DFT results

With transition-state theory on rev-vdW-DF2//r2SCAN+rVV10 (no better than guessing on published processes), we obtain for the initial uptake of tetrakis(ethylmethylamido)hafnium with no inhibitor on bare Cu(111) versus methylated amorphous SiO2 (a model of SiOCH), with 2.8 Si-CH3 and 1.4 OH per nm² (precursor at 10 Pa) (remark: this method missed its lab check on sticking probabilities; first steps on ideal surfaces, not a film's selectivity; one patch of a glass that a learned potential made; the slab may have a lower form; this approach missed its lab check on selectivity; uptake on Cu(111) may be too high; uptake on SiOCH may be too high) a log10 of the uptake rate on Cu(111) over that on SiOCH (150 °C) of 0.0, a log10 of the uptake rate on Cu(111) over that on SiOCH (250 °C) of -0.4 and a log10 of the uptake rate on Cu(111) over that on SiOCH (350 °C) of -1.5.